First-principles data

With optB86b-vdW, we obtain for beta-Mn-type Al$_{2}$Mo$_{3}$C (remark: doubtful: it includes the strain energy of another functional's geometry) a formation energy per atom of -0.20 eV/atom.
Calculations on Te substituting for Ca in rock-salt CaO (Fm-3m) (1 in 16) with GW (G0W0@r²SCAN) (remark: doubtful: the run may have ended in a false, metastable or unconverged electronic or spin state) yield a computed largest energy gap near the Fermi level of 2.088 eV and a computed occupied-unoccupied gap of 2.088 eV. As measured, undoped CaO (Fm-3m) has a band gap of 6.9 eV (direct, from optical data).
Calculations on Ag2ZnGeS4 (Pmn21) with r²SCAN yield an electron band mass of 0.19 mₑ.
With HSE06, we obtain for a Ta substitutional on Zr (Ta$_{\mathrm{Zr}}$) in tetragonal AlPd$_{9}$Zr$_{2}$ (P4/mmm) (on 1 of 4 sublattice sites) a substitution energy of 1.47 eV.